DFT results

Compound & Symmetry & Method & Remark & Minimum optical phonon frequency ω$_{min}$ at the Γ point (imaginary modes negative) [cm^-1] \\
\hline
LaMnTiGe$_2$ & I-4m2, #119 & DFT-r2SCAN & doubtful & 112.0 \\